Simulation summary

At the HSE level, a Si_{Al} center (site 2 of 2) in Al4BaO7 (C2/c) (1 in every 8 substituted) (remark: doubtful: it includes the strain energy of another functional's geometry) shows a substitution energy of 3.45 eV.